## bare Cu(111) versus amorphous HfO2 with 6.7 OH per nm², initial uptake of HfCl4 after the inhibitor diethyl sulfide (100 Pa; a full layer wherever it stays), precursor at 10 Pa
transition-state theory on optB88-vdW//r2SCAN+rVV10 (no better than guessing on published processes) results
remark: r2SCAN+rVV10 missed its lab check on sticking probabilities; first steps on ideal surfaces, not a film's selectivity; one patch of a glass that a learned potential made; the limits are for a further step that takes 1 s or no time; this approach missed its lab check on selectivity; uptake on Cu(111) is rough; uptake on HfO2 may be too high
lower bound on log10(r_uptake on Cu(111) / r_uptake on HfO₂) at 150 °C: -8.1
lower bound on log10(r_uptake on Cu(111) / r_uptake on HfO₂) at 250 °C: -9.6
lower bound on log10(r_uptake on Cu(111) / r_uptake on HfO₂) at 350 °C: -10.6
upper limit of log10(R_Cu(111)/R_HfO₂) for uptake at 150 °C: 0.0
upper limit of log10(R_Cu(111)/R_HfO₂) for uptake at 250 °C: 0.0
upper limit of log10(R_Cu(111)/R_HfO₂) for uptake at 350 °C: 0.0